Calculated properties

- beryllium-doped AlSb (F-43m) with a dopant concentration of 5.4×10²⁰ atoms/cm³ (3.12% of the aluminum replaced), ordered neutral dopants, lattice constants fixed at pristine r2SCAN+rVV10 values: r2SCAN (remark: not checked against measurements) SOC-induced change in E_VBM − EF (undoped host, rigid-band approximation, same hole concentration) 0.132 eV
- cubic SrTiO3 (Pm-3m) with La/(La+Sr) = 6.25% (1.0×10²¹ cm⁻³), periodic neutral impurities, r2SCAN lattice of the undoped host: r2SCAN (remark: not checked against measurements; forms that distort the whole host were lower) shift of the Fermi level relative to the conduction band edge due to spin-orbit coupling (rigid-band undoped host, same electron count) 0.010 eV
- N-substituted 2H-MoS2 (P63/mmc, 1.56% of S replaced, N_N = 5.8×10²⁰ cm⁻³), neutral impurities arranged periodically in the bulk layered host, at the pure host's r2SCAN+rVV10 lattice constants: r2SCAN on r2SCAN+rVV10 geometries (remark: not checked against measurements) SOC-induced change in E_VBM − EF (undoped host, rigid-band approximation, same hole concentration) 0.000 eV
- antimony-doped CdTe (F-43m) with a dopant concentration of 4.5×10²⁰ atoms/cm³ (3.12% of the tellurium replaced), ordered neutral dopants, lattice constants fixed at pristine r2SCAN+rVV10 values: r2SCAN (remark: not checked against measurements) SOC-induced change in E_VBM − EF (undoped host, rigid-band approximation, same hole concentration) 0.107 eV
- InSb (F-43m) with Sn on 6.25% of the In sites (9.0×10²⁰ cm⁻³), periodic array of neutral dopants, at the undoped r2SCAN+rVV10 lattice: r2SCAN (remark: not checked against measurements) shift of the Fermi level relative to the conduction band edge due to spin-orbit coupling (rigid-band undoped host, same electron count) -0.127 eV